Simulation summary

Task: estimate the r2SCAN+rVV10 result for C<sub>14</sub>H<sub>12</sub>N<sub>2</sub>O<sub>4</sub>Pb (space group P-1, #2).
Answer: average Bader volume of N 15.7 Å³, average Bader volume of H 5.6 Å³, average Bader volume of Pb 23.1 Å³, average Bader volume of C 9.4 Å³ and average Bader volume of O 15.9 Å³

Q: What does r2SCAN give for VMo<sub>2</sub> (space group Cmcm, #63)?
A: The average Bader volume of V is 11.1 Å³ and the average Bader volume of Mo is 16.7 Å³.

Task: estimate the r2SCAN+rVV10 result for C10H10N4S (space group P-1).
Answer: average Bader volume of C 9.8 Å³, average Bader volume of H 6.0 Å³, average Bader volume of N 13.1 Å³ and average Bader volume of S 30.7 Å³

Q: What does r2SCAN give for Li3TaO4 (space group I4/mmm)?
A: The average Bader volume of Li is 2.8 Å³, the average Bader volume of Ta is 9.0 Å³ and the average Bader volume of O is 13.5 Å³.

Task: estimate the r2SCAN result for LaPd<sub>4</sub>ZnAl<sub>2</sub> (space group R-3m, #166).
Answer: average Bader volume of La 22.8 Å³, average Bader volume of Pd 22.6 Å³, average Bader volume of Zn 10.8 Å³ and average Bader volume of Al 8.3 Å³

Q: What does r2SCAN give for Ba<sub>2</sub>MgPt<sub>4</sub>Sn<sub>3</sub> (space group P-4m2, #115)?
A: The average Bader volume of Ba is 25.6 Å³, the average Bader volume of Mg is 7.1 Å³, the average Bader volume of Pt is 29.3 Å³ and the average Bader volume of Sn is 21.5 Å³.

Task: estimate the r2SCAN result for V<sub>3</sub>Ni<sub>5</sub>Sb<sub>5</sub> (space group C2, #5).
Answer: average Bader volume of V 11.0 Å³, average Bader volume of Ni 15.4 Å³ and average Bader volume of Sb 25.3 Å³

Q: What does r2SCAN give for Ba3Rh2HfO9 (space group P-3m1)?
A: The average Bader volume of Ba is 20.9 Å³, the average Bader volume of Rh is 10.6 Å³, the average Bader volume of Hf is 9.7 Å³ and the average Bader volume of O is 11.9 Å³.

Q: What does r2SCAN give for Rh<sub>4</sub>Sb<sub>3</sub>Te<sub>5</sub> (space group R3, #146)?
A: The average Bader volume of Rh is 18.5 Å³, the average Bader volume of Sb is 22.8 Å³ and the average Bader volume of Te is 25.4 Å³.

Task: estimate the r2SCAN result for La<sub>6</sub>AuIn<sub>2</sub> (space group P-62m, #189).
Answer: average Bader volume of La 30.1 Å³, average Bader volume of Au 34.3 Å³ and average Bader volume of In 40.0 Å³

Task: estimate the r2SCAN result for Ca<sub>4</sub>Rh<sub>7</sub>Bi<sub>6</sub> (space group Im-3m, #229).
Answer: average Bader volume of Ca 13.1 Å³, average Bader volume of Rh 21.4 Å³ and average Bader volume of Bi 25.9 Å³

Task: estimate the r2SCAN result for La3Pd2Zn4 (space group C2/m).
Answer: average Bader volume of La 23.1 Å³, average Bader volume of Pd 25.9 Å³ and average Bader volume of Zn 20.5 Å³

Q: What does r2SCAN give for Pd<sub>2</sub>CrSe<sub>4</sub> (space group P4<sub>1</sub>22, #91)?
A: The average Bader volume of Pd is 18.8 Å³, the average Bader volume of Cr is 10.7 Å³ and the average Bader volume of Se is 24.2 Å³.

Task: estimate the r2SCAN result for eta-Ti<sub>4</sub>Zn<sub>2</sub>N.
Answer: average Bader volume of Ti 11.7 Å³, average Bader volume of Zn 18.9 Å³ and average Bader volume of N 12.0 Å³

Q: What does r2SCAN give for MnAu<sub>3</sub>Zn<sub>5</sub> (space group P6<sub>3</sub>/mcm, #193)?
A: The average Bader volume of Mn is 12.4 Å³, the average Bader volume of Au is 21.6 Å³ and the average Bader volume of Zn is 12.4 Å³.

Q: What does r2SCAN give for Y<sub>2</sub>Pd<sub>3</sub>Ga<sub>4</sub> (space group Cmce, #64)?
A: The average Bader volume of Y is 15.7 Å³, the average Bader volume of Pd is 20.7 Å³ and the average Bader volume of Ga is 17.1 Å³.

Q: What does r2SCAN give for FeRh4Pt (space group P4/mmm)?
A: The average Bader volume of Fe is 10.2 Å³, the average Bader volume of Rh is 14.2 Å³ and the average Bader volume of Pt is 15.6 Å³.

Task: estimate the r2SCAN+rVV10 result for Cd<sub>3</sub>Bi<sub>2</sub>Br<sub>2</sub> (space group P-1, #2).
Answer: average Bader volume of Cd 23.2 Å³, average Bader volume of Bi 38.4 Å³ and average Bader volume of Br 36.9 Å³

Q: What does r2SCAN+rVV10 give for In<sub>6</sub>I<sub>5</sub>Br (space group C2/m, #12)?
A: The average Bader volume of In is 30.8 Å³, the average Bader volume of I is 47.1 Å³ and the average Bader volume of Br is 36.1 Å³.

Q: What does r2SCAN+rVV10 give for Cs2Pb2ICl5 (space group Amm2)?
A: The average Bader volume of Cs is 42.0 Å³, the average Bader volume of Pb is 23.9 Å³, the average Bader volume of I is 54.1 Å³ and the average Bader volume of Cl is 36.4 Å³.

Q: What does r2SCAN give for Zr<sub>2</sub>Ni<sub>3</sub>Si (space group R-3m, #166)?
A: The average Bader volume of Zr is 13.6 Å³, the average Bader volume of Ni is 13.8 Å³ and the average Bader volume of Si is 14.8 Å³.

Q: What does r2SCAN give for Li<sub>2</sub>Pt<sub>3</sub>Sb<sub>2</sub> (space group R3m, #160)?
A: The average Bader volume of Li is 3.3 Å³, the average Bader volume of Pt is 23.7 Å³ and the average Bader volume of Sb is 21.8 Å³.

Task: estimate the r2SCAN result for Sr2NiZn6Ga (space group R-3m).
Answer: average Bader volume of Sr 21.2 Å³, average Bader volume of Ni 17.1 Å³, average Bader volume of Zn 19.6 Å³ and average Bader volume of Ga 24.4 Å³

Task: estimate the r2SCAN+rVV10 result for Rb<sub>4</sub>Ce<sub>3</sub>SbSe<sub>8</sub> (space group R-3m, #166).
Answer: average Bader volume of Rb 28.9 Å³, average Bader volume of Ce 21.6 Å³, average Bader volume of Sb 23.2 Å³ and average Bader volume of Se 39.2 Å³